Computed values

Within BEEF-vdW, the neutral bismuth vacancy (site 1 of 2) in Bi3InS6 (space group Cmc21) (40-atom simulation cell, with respect to the elemental phases) (remark: doubtful: it includes the strain energy of another functional's geometry) is found to have a formation energy E_f of 3.4 eV.

Within optPBE-vdW, the neutral rhodium vacancy (site 2 of 2) in FeRh2Co (space group I-4m2) (32-atom simulation cell, with respect to the elemental phases) (remark: doubtful: it includes the strain energy of another functional's geometry) is found to have a formation energy E_f of 1.4 eV.

Within r²SCAN, the neutral palladium vacancy (site 2 of 2) in PtPd4Cu3 (space group Pmma) (32-atom simulation cell, with respect to the elemental phases) is found to have a formation energy E_f of 1.4 eV.

Within SCAN+rVV10, the neutral francium vacancy in Fr2SiCl6 (space group Fm-3m) (36-atom simulation cell, with respect to the elemental phases) (remark: doubtful: it includes the strain energy of another functional's geometry) is found to have a formation energy E_f of 6.1 eV.

Within PET-OMAD-S (machine-learned potential), a neutral Ta vacancy (site 3 of 3) in Ta3TiVC5 (space group I4mm) (50-atom cell, from the pure elements) is found to have a formation energy E_f of 4.8 eV.

The neutral germanium self-interstitial in SrMgIrGe2 (space group I-4m2) (25-atom simulation cell, with respect to the elemental phases) was studied in r2SCAN+SOC (remark: doubtful: it includes the strain energy of another functional's geometry), where its formation energy E_f equals 1.6 eV.

Within rMS-RPBEl, the neutral gallium vacancy (site 2 of 3) in Y2RuIr3Ga4 (space group P-4m2) (30-atom simulation cell, with respect to the elemental phases) (remark: doubtful: it includes the strain energy of another functional's geometry) is found to have a formation energy E_f of 1.2 eV.

Within HSE, a neutral Y-on-Ca antisite in CaY2SnN (space group P4/mmm) (30-atom cell, from the pure elements) (remark: doubtful: it includes the strain energy of another functional's geometry) is found to have a formation energy E_f of -0.1 eV.

The neutral selenium vacancy (site 2 of 2) in Hf2S2SeTe (space group P1) (24-atom simulation cell, with respect to the elemental phases) was studied in HSE06+D3(BJ) (remark: doubtful: it includes the strain energy of another functional's geometry), where its formation energy E_f equals 4.5 eV.

The neutral selenium vacancy in CdZn5S3Se3 (space group R3) (24-atom simulation cell, with respect to the elemental phases) was studied in PET-OMAD-S (machine-learned potential), where its formation energy E_f equals 2.7 eV.

Within HSE, a neutral tantalum antisite on the ruthenium site in TaRu2Pt (space group P4/mmm) (32-atom simulation cell, with respect to the elemental phases) (remark: doubtful: it includes the strain energy of another functional's geometry) is found to have a formation energy E_f of 0.1 eV.

A neutral Ta vacancy in SrTa3O6 (space group R3m) (50-atom cell, from the pure elements) was studied in rMS-RPBEl (remark: doubtful: it includes the strain energy of another functional's geometry), where its formation energy E_f equals -1.2 eV.

Within GGA-PBEsol, a neutral Pt vacancy (next to 3 Mo and 9 Pt) in MoPt5 (space group P-62m) (36-atom cell, Pt-rich) is found to have a formation energy E_f of 1.5 eV.

Within r2SCAN+SOC, a neutral Sr-on-In antisite in SrMgIn2Al (space group I-4m2) (25-atom cell, from the pure elements) (remark: doubtful: it includes the strain energy of another functional's geometry) is found to have a formation energy E_f of 2.6 eV.

The neutral tin vacancy (site 3 of 5) in CdSn7O8 (space group Amm2) (32-atom simulation cell, with respect to the elemental phases) was studied in optB88-vdW (remark: doubtful: it includes the strain energy of another functional's geometry), where its formation energy E_f equals 2.5 eV.

Within HSE, a neutral Sc-on-Te antisite in Sc6RhTe2 (space group P31m) (27-atom cell, from the pure elements) (remark: doubtful: it includes the strain energy of another functional's geometry) is found to have a formation energy E_f of 3.4 eV.

The neutral tin vacancy (6-fold site) in ZrCuSn (space group P31m) (27-atom simulation cell, with respect to the elemental phases) was studied in r2SCAN+SOC (remark: doubtful: it includes the strain energy of another functional's geometry), where its formation energy E_f equals 2.2 eV.

Within PET-OMAD-S (machine-learned potential), the neutral germanium vacancy (site 3 of 3) in Si2CGe (space group Pmm2) (48-atom simulation cell, with respect to the elemental phases) is found to have a formation energy E_f of 0.0 eV.

The neutral nitrogen vacancy (site 3 of 6) in Ga2AlN3 (space group Pm) (24-atom simulation cell, with respect to the elemental phases) was studied in PET-MAD-S 1.6 (machine-learned potential), where its formation energy E_f equals 3.4 eV.

Within r2SCAN+SOC, a neutral Cu vacancy (next to 6 Cu, 5 La and 1 Zn) in La3Cu8Zn (space group P3m1) (36-atom cell, from the pure elements) (remark: doubtful: it includes the strain energy of another functional's geometry) is found to have a formation energy E_f of 0.8 eV.

Within GGA-PBEsol, a neutral molybdenum antisite on the ruthenium site (next to 3 Mo, 8 Ru and 1 W) in ordered W0.5Mo0.5Ru3 (space group P-3m1) (48-atom simulation cell, with respect to the elemental phases) is found to have a formation energy E_f of 0.5 eV.

Within GGA-PBEsol, the neutral barium vacancy (site 2 of 2) in barium indate (space group C2/c) (36-atom simulation cell, with respect to the elemental phases) is found to have a formation energy E_f of 8.5 eV.

Within DFT-LDA, a neutral S-on-Se antisite in CdZn3S3Se (space group Cm) (32-atom cell, from the pure elements) (remark: doubtful: it includes the strain energy of another functional's geometry) is found to have a formation energy E_f of -0.4 eV.

A neutral indium antisite on the antimony site (next to 4 In) in In3AlAs2Sb2 (space group Pmm2) (32-atom simulation cell, with respect to the elemental phases) was studied in PET-OMat-S (machine-learned potential), where its formation energy E_f equals 1.1 eV.

Within GGA-PBEsol, the neutral boron vacancy (site 3 of 5) in LiB6C (space group Amm2) (64-atom simulation cell, with respect to the elemental phases) is found to have a formation energy E_f of 5.0 eV.

Within optB88-vdW, a neutral tungsten antisite on the niobium site in Nb3W5 (space group Im-3m) (in the tungsten-rich limit, using a cell of 32 atoms) (remark: doubtful: it includes the strain energy of another functional's geometry) is found to have a formation energy E_f of -0.2 eV.

Within r²SCAN, a neutral Ti-on-Sr antisite (site 2 of 2) in Sr3NbTi2O9 (space group P-3m1) (30-atom cell, from the pure elements) is found to have a formation energy E_f of 4.2 eV.

A neutral helium interstitial in MnRh2TeO8 (space group P2/m) (24-atom simulation cell, with respect to the elemental phases) was studied in optB88-vdW (remark: doubtful: it includes the strain energy of another functional's geometry), where its formation energy E_f equals 1.7 eV.

A neutral titanium antisite on the aluminum site in Ti3Cu2Al (space group P4/mmm) (24-atom simulation cell, with respect to the elemental phases) was studied in r²SCAN, where its formation energy E_f equals 1.0 eV.

The neutral scandium vacancy (11-fold site) in Sc6WSb2 (space group P31m) (27-atom simulation cell, with respect to the elemental phases) was studied in HSE (remark: doubtful: it includes the strain energy of another functional's geometry), where its formation energy E_f equals 2.7 eV.

Within DFT-LDA, the neutral fluorine vacancy in LiF2H (space group R-3m) (32-atom simulation cell, with respect to the elemental phases) (remark: doubtful: it includes the strain energy of another functional's geometry) is found to have a formation energy E_f of 6.9 eV.

The neutral sulfur vacancy (site 2 of 4) in TiPt3S8 (space group P-3m1) (48-atom simulation cell, with respect to the elemental phases) was studied in rVV10, where its formation energy E_f equals 1.9 eV.